Simulation summary

Formula, Space group, System, Method, Remark, Result
NiSi2, Fm-3m, "vanadium (V, which isn't a vacancy) on Ni's site", PBEsol, not checked against measurements, relaxation volume 2.4 Å³; local moment on the solute 0.0 μB; change in the total moment from the defect 0.0 μB; slope of the formation energy with tensile biaxial strain in the (001) plane -14 meV/%; slope of the formation energy with tensile strain under uniaxial stress along [100] -4 meV/%
gaseous Mo(allyl)2, -, name: bis(allyl)molybdenum, B2GP-PLYP-D3(BJ)//ωB97X-D3(BJ), not checked against measurements; a ground state's spin is unsure, vertical ionization energy 6.89 eV; adiabatic ionization energy 6.35 eV; vertical electron affinity 0.24 eV; adiabatic electron affinity 0.75 eV; anion vertical detachment energy 1.41 eV
amorphous HfO2 surface at a coverage of 6.7 OH per nm², -, "N atom (bonded to 3 C, and to Hf of the surface) of intact adsorbed NMe3, surface concentration Γ = 0.84 nm⁻²", HSE06 ΔSCF on r2SCAN+rVV10 geometries, "not checked against measurements; one small patch, and a learned potential made the glass", core-level N 1s binding-energy shift (relative to N bonded to 3 C in gaseous NMe3) -0.07 eV
HBr adsorbed on a freestanding MoS2 monolayer with one S vacancy per 16 top-layer S sites, -, "not dissociated, surface concentration 0.72E14 cm-2", r2SCAN+rVV10, not checked against measurements, adsorption energy (negative if bound) -0.27 eV
free-standing (100) slab of tetragonal (P42/nmc) Hf0.5Zr0.5O2 with 10 cation layers, -, "clean slab, Hf and Zr on alternating planes, indexed to a 3.6 × 3.6 × 5.2 Å bulk cell", r2SCAN+rVV10, not checked against measurements; it may have no barrier to the lower form; only metastable, "spacing between cation layers 1 and 2 (counted from the surface, mean of both faces) 1.498 Å; spacing between cation layers 2 and 3 (counted from the surface, mean of both faces) 1.964 Å; spacing between cation layers 3 and 4 (counted from the surface, mean of both faces) 1.750 Å; spacing between cation layers 4 and 5 (counted from the surface, mean of both faces) 1.809 Å; spacing between cation layers 5 and 6 (counted from the surface, mean of both faces) 1.790 Å"
diamond cubic Si, Fd-3m, "interstitial B, net spin 1 μB at charge 0 and 0 μB at charge -1", r2SCAN, one charge is never the lowest (negative U); such values missed their lab check, emission width at 0 K (hole capture at charge -1) 0.15 eV
Ga1 In1 O4 Zn1, "P2/m, monoclinic", "N–Sn complex (N_{O}–Sn_{Ga}), Ga and Zn ordered in rows, charge +1, spin 1/2, on the O site with 2 Ga and 2 Zn at a mean 2.03 Å, about C1 symmetry, nucleus: Zn with 3 O at 1.95 to 1.99 Å and 1 N at 1.98 Å, 1.98 Å from the atom with the most spin", DD-PBE0 on HSE06 geometries, the isotropic part lacks core polarization, isotropic ⁶⁷Zn hyperfine coupling a -19.3 MHz; axial ⁶⁷Zn hyperfine coupling b (A∥ = a + 2b) -1.39 MHz
gas-phase reaction SiMe3(nBu) → SiHMe3 + C4H8, -, C4H8: 1-butene, CCSD(T)//PBE0-D3(BJ), not checked against measurements, activation enthalpy at 298 K (one step) 362.2 kJ/mol
"hydrogen-terminated Si(001)-2×1 surface, in-plane strain +3.0% (positive = tensile)", -, "neutral Ge atom on Si's site, 2.51 nm² supercell", r2SCAN+rVV10, this method missed its lab check, segregation energy from the ninth atomic layer to the top atomic layer (negative if favourable) 0.11 eV; segregation energy from the ninth atomic layer to the second atomic layer (negative if favourable) -0.02 eV; segregation energy from the ninth atomic layer to the third atomic layer (between the dimer rows) (negative if favourable) -0.04 eV; segregation energy from the ninth atomic layer to the third atomic layer (under a dimer row) (negative if favourable) 0.04 eV; segregation energy from the ninth atomic layer to the fourth atomic layer (between the dimer rows) (negative if favourable) -0.04 eV; segregation energy from the ninth atomic layer to the fourth atomic layer (under a dimer row) (negative if favourable) 0.04 eV
Sn substituting for one Si atom at a depth of 4.2 Å in Si-terminated RhSi(011) (MnP structure), -, unit cell with b < a < c, rev-vdW-DF2, -, height of Sn above the clean surface's top atoms -4.20 Å; displacement of Sn from the lattice site 0.20 Å; distance from Sn to the nearest Rh 2.57 Å; distance from Sn to the nearest Si 2.79 Å; Bader charge of Sn 0.71 e; largest displacement of a host atom 0.36 Å
a-Al2O3 with a surface OH coverage of 7.2 per nm², -, "reaction O-H* + HfCl4 → O-HfCl3* + HCl at a full inhibitor layer of butylphosphonic acid (bound by BuPO3H2 + OH* → PC4H10O3* + H2O; 5.4 per nm²), surface cell area 1.11 nm²", r2SCAN+rVV10, "not checked against measurements; from a constrained structure, not a true saddle; one patch of a glass that a learned potential made; the reference layer relaxed to a lower form; the slab has a lower form", "transition-state energy (relative to the separated reactants) 6.11 eV; activation barrier (from the adsorbed state) 6.52 eV; shift of the transition-state energy by the inhibitor (inhibited less uninhibited surface, each at its best site) 7.80 eV"
CNC(CH3)NC on the (0001) surface of ruthenium, -, -, r2SCAN+rVV10//rev-vdW-DF2, the same calculation in rev-vdW-DF2 missed its lab check, "formation energy (against CH4(g), NH3(g) and H2(g)) 5.28 eV"
Sn on In's site with added H near the interface of amorphous HfO2 on amorphous In2O3, -, 0.3 Å into the amorphous In2O3 from interface 1, HSE06, one site in one model; its depth differs with its charge, net spin moment (charge state +2) 0.00 μB
S_Rh at the Σ3 (112)[1-10] STGB in CsCl-type RhAl, -, one segregated atom for every 0.87 nm² of boundary, RPBE, not checked against measurements, segregation energy from a substitutional site in bulk RhAl (negative if bound) (most stable site) -1.36 eV
W(110) (clean surface), -, "reaction HfCp(NMe2)3 → C11H22HfN3* + H* (by C-H scission; HfCp(NMe2)3 = (cyclopentadienyl)tris(dimethylamido)hafnium) at a full inhibitor layer of 3-hexyne (bound by hexyne → C6H9* + ½ H2; 3.4 per nm²), surface cell area 1.48 nm²", rev-vdW-DF2//r2SCAN+rVV10, not checked against measurements, "transition-state energy (relative to the separated reactants) 2.06 eV; activation barrier (from the adsorbed state) 2.77 eV; shift of the transition-state energy by the inhibitor (inhibited less uninhibited surface, each at its best site) 4.73 eV"
Al(CH3CH(CH2)CH3)3(ads) on RuAl(100) (Al termination), -, -, rev-vdW-DF2, -, zero-point energy change on adsorption -0.02 eV; net Bader charge on the adsorbate -0.51 e; work function change on adsorption (one adsorbate per 1.61 nm²) -0.15 eV; highest harmonic wavenumber of the adsorbate 3017 cm-1